Within optPBE-vdW, the neutral Hgᵢ defect in YbHg in Pm3̄m, cubic (32-atom cell, Yb-rich) (remark: doubtful: it includes the strain energy of another functional's geometry) is found to have a formation energy of 3.55 eV.